Computed values

According to DFT (r2SCAN), AlSnPO6 (space group P312) has a crystal density of 5.47 g/cm^3, a formation energy ΔEcp relative to the most competing phases of 194 meV atom⁻¹ and an energy of cohesion of 5.37 eV atom⁻¹.
When V2O5 (Pmmn) is measured, the density is 3.352 g/cm³ (295.8 K) and the cohesive energy is 5.56 eV per atom. At the r2SCAN+rVV10 level, alpha-V2O5 shows a crystal density of 3.50 g/cm^3, a formation energy ΔEcp relative to the most competing phases of 13 meV atom⁻¹ and an energy of cohesion of 5.94 eV atom⁻¹.
According to DFT (r2SCAN), NaCaBiN2 (sodium calcium bismuth nitride) (space group Pmmm) has a crystal density of 4.19 g/cm^3, a formation energy ΔEcp relative to the most competing phases of 98 meV atom⁻¹, an energy of cohesion of 3.46 eV atom⁻¹ and a N(EF) of 0.38 per eV per atom.
According to r2SCAN+rVV10, Sc2TcAl (space group Fm-3m) has a crystal density of 5.00 g/cm^3, a formation energy ΔEcp relative to the most competing phases of 32 meV atom⁻¹, an energy of cohesion of 5.09 eV atom⁻¹ and a N(EF) of 0.49 per eV per atom.
At the DFT (r2SCAN) level, the Fe-Co compound FeCo2 (space group I4/mmm) shows a crystal density of 8.56 g/cm^3, a formation energy ΔEcp relative to the most competing phases of 6 meV atom⁻¹, an energy of cohesion of 4.83 eV atom⁻¹ and a N(EF) of 0.61 per eV per atom.
As measured, MnF2 (P42/mnm) has a density of 4 g/cm³ and a cohesive energy of 294.8 kcal/mol. At the DFT (r2SCAN) level, MnF2 (manganese fluoride) (space group Fm-3m) shows a crystal density of 4.50 g/cm^3, a formation energy ΔEcp relative to the most competing phases of 34 meV atom⁻¹ and an energy of cohesion of 4.52 eV atom⁻¹.
At the r2SCAN+U level, MnPt3O6 (space group Cmmm) shows a crystal density of 10.69 g/cm^3 and a formation energy ΔEcp relative to the most competing phases of -25 meV atom⁻¹.
When SiS2 (Ibam) is measured, the cohesive energy is 4.21 eV per atom (heats of formation). When SiS2 (orthorhombic, Ibam) is measured, the density is 2.02 g/cm³. According to r2SCAN+rVV10, SiS2 (space group Fdd2) has a crystal density of 2.16 g/cm^3, a formation energy ΔEcp relative to the most competing phases of 14 meV atom⁻¹ and an energy of cohesion of 4.40 eV atom⁻¹.
At the r2SCAN+rVV10 level, LiBa2InTe3 (lithium barium indium telluride) (space group P-3m1) shows a crystal density of 5.09 g/cm^3, a formation energy ΔEcp relative to the most competing phases of 31 meV atom⁻¹ and an energy of cohesion of 3.81 eV atom⁻¹.
According to r2SCAN+U, CuPd3O4 (copper palladium oxide) (space group Fmmm) has a crystal density of 7.68 g/cm^3 and a N(EF) of 0.139 per eV per atom.
At the r2SCAN+rVV10 level, AgScP2Se6 (space group P-31c) shows a crystal density of 4.71 g/cm^3, a formation energy ΔEcp relative to the most competing phases of -55 meV atom⁻¹ and an energy of cohesion of 3.70 eV atom⁻¹.
According to DFT (LDA), the Ti-Ta compound Ti2Ta (space group I4/mmm) has a crystal density of 9.41 g/cm^3, a formation energy ΔEcp relative to the most competing phases of 89 meV atom⁻¹ and a N(EF) of 1.87 per eV per atom.
At the LAK level, K2LiVSi2 (potassium lithium vanadium silicide) (space group P-4m2) shows a crystal density of 2.12 g/cm^3, a formation energy ΔEcp relative to the most competing phases of 328 meV atom⁻¹ and a N(EF) of 0.12 per eV per atom.
According to DFT (r2SCAN), LiMoO3 (space group R3c) has a crystal density of 4.90 g/cm^3, a formation energy ΔEcp relative to the most competing phases of 68 meV atom⁻¹, an energy of cohesion of 5.34 eV atom⁻¹ and a N(EF) of 0.29 per eV per atom.
At the DFT (r2SCAN) level, LiBe2AlGe4S8Cl8 (space group P1) shows a crystal density of 2.31 g/cm^3, a formation energy ΔEcp relative to the most competing phases of 34 meV atom⁻¹ and an energy of cohesion of 3.65 eV atom⁻¹.
At the DFT-PBEsol level, Y4N3 (yttrium nitride) (space group I-43m) shows a crystal density of 5.62 g/cm^3, a formation energy ΔEcp relative to the most competing phases of 0 meV atom⁻¹ and a N(EF) of 0.31 per eV per atom.
According to r2SCAN+U, LiW3O5N (space group Cmc21) has a crystal density of 9.54 g/cm^3 and a formation energy ΔEcp relative to the most competing phases of 97 meV atom⁻¹.
According to DFT (r2SCAN), the Na-Ca-Bi compound Na2Ca2Bi3 (space group I213) has a crystal density of 5.57 g/cm^3, a formation energy ΔEcp relative to the most competing phases of 141 meV atom⁻¹, an energy of cohesion of 2.48 eV atom⁻¹ and a N(EF) of 0.58 per eV per atom.
According to r2SCAN+U+rVV10, cubic HfV2O7 (space group Pa-3) has a crystal density of 3.76 g/cm^3 and a formation energy ΔEcp relative to the most competing phases of 3 meV atom⁻¹.
At the DFT (r2SCAN) level, Pb2Cd3O7 (space group Cmc21) shows a crystal density of 8.72 g/cm^3, a formation energy ΔEcp relative to the most competing phases of 29 meV atom⁻¹ and an energy of cohesion of 3.49 eV atom⁻¹.
At the DFT (r2SCAN) level, Al4CON2 (space group I-42m) shows a crystal density of 3.16 g/cm^3, a formation energy ΔEcp relative to the most competing phases of 73 meV atom⁻¹ and an energy of cohesion of 5.80 eV atom⁻¹.
As measured, LuBO3 (phase not stated) has a density of 6.9 g/cm³. At the DFT (r2SCAN) level, calcite LuBO3 (space group R-3c) shows a crystal density of 6.84 g/cm^3, a formation energy ΔEcp relative to the most competing phases of 8 meV atom⁻¹ and an energy of cohesion of 7.09 eV atom⁻¹.
At the DFT (r2SCAN) level, Ca5(BO3)3F (space group Cm) shows a crystal density of 2.91 g/cm^3, a formation energy ΔEcp relative to the most competing phases of 4 meV atom⁻¹ and an energy of cohesion of 6.31 eV atom⁻¹.
At the DFT (r2SCAN) level, PtGeO4 (space group P2/m) shows a crystal density of 9.08 g/cm^3, a formation energy ΔEcp relative to the most competing phases of 41 meV atom⁻¹ and an energy of cohesion of 4.67 eV atom⁻¹.